Computed values

the study of adsorption in HSE06 (starting from r2SCAN's structures) gives the (100) surface of ScNiC2 in Amm2 an E$_{ads}$(H) from HSE06 of -0.97 eV, a HSE06 adsorption energy of CO of -1.82 eV and a difference in adsorption energy (H minus CO) at the HSE06 level of 0.85 eV.
the study of adsorption in HSE06 (starting from r2SCAN's structures) predicts that a (0001) slab of Pd$_8$Zr$_{27}$N$_{24}$ in R32 has an E$_{ads}$(H) from HSE06 of -0.26 eV, a HSE06 adsorption energy of OH of 1.19 eV and a difference in adsorption energy (H minus OH) at the HSE06 level of -1.45 eV.
the study of adsorption in HSE06 (starting from r2SCAN's structures) gives the (0001) surface of TmPt9Bi2 in P-3m1 an E$_{ads}$(H) from HSE06 of -0.66 eV, an E$_{ads}$(S) from HSE06 of -1.30 eV and an E$_{ads}$(H) − E$_{ads}$(S) (HSE06) of 0.64 eV.
the study of adsorption in HSE06 (starting from r2SCAN+rVV10's structures) gives the (10-12) surface of Pd6Ge2Te in P-62c an E$_{ads}$(H) from HSE06 of -0.30 eV.
the study of adsorption in HSE06 (starting from r2SCAN's structures) predicts that a (1 1 0) slab of MgGa$_2$SiP$_4$ in Pmn2$_1$ has an E$_{ads}$(H) from HSE06 of 0.60 eV.
the study of adsorption in HSE06 (starting from r2SCAN's structures) gives a (3 1 $\bar{1}$) slab of Zr$_3$TaC$_4$ in C2/m an E$_{ads}$(H) from HSE06 of -0.37 eV.
the study of adsorption in HSE06 (starting from r2SCAN's structures) gives a (0 1 0) slab of Ba$_4$CrTiS$_8$ in Pmc2$_1$ (slab: large) an E$_{ads}$(H) from HSE06 of -0.08 eV.
the study of adsorption in HSE06 (starting from r2SCAN's structures) predicts that a (0001) slab of lead metastannate (PbSnO$_3$) in R$\bar{3}$ (remark: at this coverage) has an E$_{ads}$(H) from HSE06 of 1.28 eV.
the study of adsorption in HSE06 (starting from r2SCAN's structures) gives a (1 1 0) slab of NiCuZnAl in F$\bar{4}$3m an E$_{ads}$(H) from HSE06 of -0.34 eV.
the study of adsorption in HSE06 (starting from r2SCAN's structures) predicts that the (11-20) surface of BaTaF6 in R-3 (slab: large) has an E$_{ads}$(H) from HSE06 of -0.32 eV.
the study of adsorption in HSE06 (starting from r2SCAN's structures) gives the (001) surface of Ta8W7Au6 in I4/mmm (remark: on one of two sides that nearly tie) an E$_{ads}$(H) from HSE06 of -0.17 eV.
the study of adsorption in HSE06 (starting from r2SCAN+rVV10's structures) predicts that a (0 1 0) slab of Ba$_3$VSe$_5$ in Pnma (slab: large) has an E$_{ads}$(H) from HSE06 of -0.30 eV.
the study of adsorption in HSE06 (starting from r2SCAN's structures) predicts that a (0 1 0) slab of TiTa$_2$Ru$_8$Al$_7$ in Cmmm has an E$_{ads}$(H) from HSE06 of -0.18 eV, a HSE06 adsorption energy of CO of -0.53 eV and a difference in adsorption energy (H minus CO) at the HSE06 level of 0.35 eV.
the study of adsorption in HSE06 (starting from r2SCAN's structures) gives a (0 1 3) slab of ZrPt$_2$ in Pnma an E$_{ads}$(H) from HSE06 of -0.56 eV, a HSE06 adsorption energy of OH of -1.47 eV and a difference in adsorption energy (H minus OH) at the HSE06 level of 0.91 eV.
the study of adsorption in HSE06 (starting from r2SCAN's structures) predicts that a (0001) slab of Sc$_2$Hf$_2$N$_3$F$_2$ in R$\bar{3}$m has an E$_{ads}$(H) from HSE06 of 0.58 eV.
the study of adsorption in HSE06 (starting from r2SCAN's structures) gives a (1 0 1) slab of ordered Sr$_{0.5}$Ca$_{2.5}$CdO$_4$ in Cmmm an E$_{ads}$(H) from HSE06 of 0.35 eV.
the study of adsorption in HSE06 (starting from r2SCAN's structures) gives a (11$\bar{2}$0) slab of Ni$_4$RhGaAl$_4$ in R3m an E$_{ads}$(H) from HSE06 of -0.43 eV.
the study of adsorption in HSE06 (starting from r2SCAN's structures) gives the (010) surface of CaCu3Al2 in Cmmm an E$_{ads}$(H) from HSE06 of -0.75 eV, an E$_{ads}$(N) from HSE06 of -0.86 eV and an E$_{ads}$(H) − E$_{ads}$(N) (HSE06) of 0.12 eV.
the study of adsorption in HSE06 (starting from r2SCAN+rVV10's structures) predicts that the (100) surface of CoSbAs in P21/c has an E$_{ads}$(H) from HSE06 of -0.20 eV.
the study of adsorption in HSE06 (starting from r2SCAN's structures) gives a (0001) slab of YAu$_3$Zn$_2$ in P$\bar{3}$m1 an E$_{ads}$(H) from HSE06 of 0.15 eV, a HSE06 adsorption energy of CO of -0.42 eV and a difference in adsorption energy (H minus CO) at the HSE06 level of 0.57 eV.
the study of adsorption in HSE06 (starting from r2SCAN's structures) gives a (10$\bar{1}$2) slab of Zr$_3$CN$_2$ in P$\bar{3}$m1 an E$_{ads}$(H) from HSE06 of -0.10 eV, an E$_{ads}$(Cl) from HSE06 of -2.19 eV and an E$_{ads}$(H) − E$_{ads}$(Cl) (HSE06) of 2.09 eV.
the study of adsorption in HSE06 (starting from r2SCAN's structures) gives the (021) surface of ZrSi2 in Cmcm an E$_{ads}$(H) from HSE06 of -0.66 eV, an E$_{ads}$(N) from HSE06 of -1.03 eV and an E$_{ads}$(H) − E$_{ads}$(N) (HSE06) of 0.37 eV.